Task: estimate the r²SCAN+rVV10 result for AgNbRb2S4 [#70].
Answer: mean Bader basin volume V_Bader of Rb 28.7 Å³, mean Bader basin volume V_Bader of Ag 22.1 Å³, mean Bader basin volume V_Bader of Nb 13.9 Å³ and mean Bader basin volume V_Bader of S 34.5 Å³

Task: estimate the r²SCAN+U shifted to the HSE06 gap result for NiO16P4V3 [#6].
Answer: refractive index n for 589 nm light polarised at 9° to the c axis 0.74, 589 nm index of refraction with vibration direction approximately normal to (100) 1.73 and refractive index for 589 nm light polarised parallel to the b-axis 1.80

Task: estimate the r²SCAN result for Bi2Zr7 [#189].
Answer: mean Bader charge on zirconium atoms 0.48 e and mean Bader charge on bismuth atoms -1.69 e

Q: What does r²SCAN+rVV10 give for BaSbSc [#129]?
A: The N_5d(EF) of Ba in states/(eV·Ba atom) is 0.85, the N_3d(EF) of Sc in states/(eV·Sc atom) is 0.60, the N_5s(EF) of Sb in states/(eV·Sb atom) is 0.008 and the N_5p(EF) of Sb in states/(eV·Sb atom) is 0.066.

Q: What does r²SCAN give for AlNaSi [#129]?
A: The DOS at the Fermi level is 0.13 per eV per atom.

Q: What does r²SCAN give for PdRhTe [#11]?
A: The N_4d(EF) of Pd in states/(eV·Pd atom) is 0.26, the N_4d(EF) of Rh in states/(eV·Rh atom) is 0.94, the N_5s(EF) of Te in states/(eV·Te atom) is 0.050 and the N_5p(EF) of Te in states/(eV·Te atom) is 0.44.

Task: estimate the r²SCAN+rVV10 shifted to the HSE06 gap result for C6H8N6O4 [#2].
Answer: refractive index n for 589 nm light polarised at 55° to the c axis 1.46, refractive index n at 43° from [010] (λ = 589 nm) 1.96 and RI at 589 nm (vibration direction 29° from a) 2.00

Q: What does r²SCAN give for Ag3F8Rh [#21]?
A: The plasma energy ħω_p is 0.54 eV, the vF,rms is 0.98 ×10⁵ m/s, the interconnect figure of merit ρλ is 191 ×10⁻¹⁶ Ω m², the plasma frequency along the direction where it is lowest is 0.16 eV, the largest principal value of ωp is 0.75 eV and the ρ0λ along the best axis is 98.1 ×10⁻¹⁶ Ω m².

Q: What does r²SCAN give for BPdPt4 [#15]?
A: The ε′(633 nm) is -12 and the optical dielectric constant (imaginary part, 633 nm) is 18.

Task: estimate the r²SCAN result for LaAu4Sn12 [Im-3].
Answer: La 5d electron count per atom (filled states) 2.0, lanthanum 5d band centre (filled states only, Fermi level at zero) -2.36 eV, La 4f electron count per atom (filled states) 0.2, lanthanum 4f band centre (filled states only, Fermi level at zero) -0.89 eV, Au 5d electron count per atom (filled states) 9.5 and gold 5d band centre (filled states only, Fermi level at zero) -5.54 eV

Task: estimate the r²SCAN result for Ta6NbPd [Cmmm].
Answer: Ta 5d electron count per atom (filled states) 4.0, tantalum 5d band centre (filled states only, Fermi level at zero) -1.89 eV, Nb 4d electron count per atom (filled states) 4.4, niobium 4d band centre (filled states only, Fermi level at zero) -1.81 eV, Pd 4d electron count per atom (filled states) 9.0 and palladium 4d band centre (filled states only, Fermi level at zero) -4.10 eV

Q: What does r²SCAN+rVV10 give for C4H4CuN3O3 [#62]?
A: The principal EFG component Vzz at the Cu site is -6.17 ×10²¹ V/m², the η of the EFG at Cu is 0.73, the magnitude of the Cu quadrupole coupling constant is 32.8 MHz and the highest nuclear quadrupole resonance frequency of copper is 17.8 MHz.

Q: What does r²SCAN give for As3ZnZr5 [#193]?
A: The spectral extent of optical hyperbolicity is 0.00 eV and the mean interband ε″ (800–2500 nm) is 43.

Q: What does r²SCAN give for PdSi3Y2 [#69]?
A: The N_4d(EF) of Y in states/(eV·Y atom) is 0.85, the N_4d(EF) of Pd in states/(eV·Pd atom) is 0.18 and the N_3p(EF) of Si in states/(eV·Si atom) is 0.17.

Q: What does HSE06 give for Cl5Cs2FV [#107]?
A: The theoretical energy band gap is 2.78 eV.

Q: What does HSE06 give for KLuSe2 [#166]?
A: The theoretical energy band gap is 2.78 eV.

Q: What does r²SCAN+rVV10 give for AsBa3Pd6Sb2 [#164]?
A: The mean Bader charge on barium atoms is 1.34 e, the mean Bader charge on palladium atoms is -0.47 e, the mean Bader charge on antimony atoms is -0.56 e and the mean Bader charge on arsenic atoms is -0.04 e.

Q: What does r²SCAN give for T′-phase CuEu2O4?
A: The effective mass of electrons in the (001) plane is 0.60 m0.

Q: What does r²SCAN give for Ag3IrLa4 [#123]?
A: The ratio of absorption cross-section to particle volume for a small sphere suspended in water at wavelengths of 400 to 700 nm is 21 μm²/μm³ and the ratio of absorption cross-section to particle volume for a small sphere suspended in water at wavelengths of 700 to 1350 nm is 8.5 μm²/μm³.

Task: estimate the HSE06 result for CePdPb [P-62m].
Answer: theoretical energy band gap 0.00 eV

Q: What does r²SCAN give for AuNa4Sn [#69]?
A: The mean Bader charge on sodium atoms is 0.76 e, the mean Bader charge on gold atoms is -1.17 e and the mean Bader charge on tin atoms is -1.86 e.

Task: estimate the HSE06 result for C11H8ClN3O [#2].
Answer: theoretical energy band gap 3.17 eV

Task: estimate the r²SCAN result for Ag5Pd7 [#25].
Answer: formation enthalpy -0.05 eV per atom

Q: What does r²SCAN give for AgAlScZn [#216]?
A: The elastic constant C11 is 126 GPa, the elastic constant C12 is 87.0 GPa and the elastic constant C44 is 64.0 GPa.